Computed values

Compound	Case	Method	Remark	Result
initially bare Ir(100), after adsorbing 13.6 Br per nm²	1.18 nm² cell	r2SCAN+rVV10	a rebuilt layer, which a real surface needn't reach	average Bader charge before modification on lifted surface Ir bonded to 6 added Br -0.06 e; mean q_Bader(Ir) after modification, lifted surface Ir bonded to 6 added Br atoms 0.67 e
initially bare ZrN(100), after replacing 7.2 N per nm² by 3 F each	0.84 nm² cell	r2SCAN+rVV10	a rebuilt layer, which a real surface needn't reach	average Bader charge before modification on lifted surface Zr bonded to 5 added F 1.99 e; mean q_Bader(Zr) after modification, lifted surface Zr bonded to 5 added F atoms 2.72 e; Zr–N bond length before modification, averaged over the intact back bonds of raised surface Zr bonded to 5 added F 2.294 Å; mean d(Zr–N) of intact back bonds after modification (lifted surface Zr bearing 5 added F) 2.187 Å
HBr-treated MoO₃(010) (alpha phase, bare before treatment, 5.4 molecules adsorbed per nm²)	surface unit cell of 1.29 nm²	r2SCAN+rVV10	a rebuilt layer, which a real surface needn't reach; the slab may be too thin	initial mean Bader charge of surface O later bonded to 1 added H -1.13 e; avg. Bader partial charge, surface O carrying 1 added H, after modification -1.21 e; mean d(O–Mo) of intact back bonds, pre-modification, surface O receiving 1 added H 1.939 Å; post-modification average O–Mo back-bond distance (unbroken bonds) at surface O sites with 1 added H 1.957 Å
clean W(110) surface after uptake of 3.5 I atoms/nm²	surface unit cell of 0.85 nm²	r2SCAN+rVV10	-	initial mean Bader charge of surface W later bonded to 1 added I -0.07 e; avg. Bader partial charge, surface W carrying 1 added I, after modification 0.07 e; d_bb(W–W), mean over intact back bonds, before modification, surface W bonded to 1 added I 2.717 Å; average length of the unbroken W–W back bonds after surface modification, for surface W atoms with 1 added I attached 2.726 Å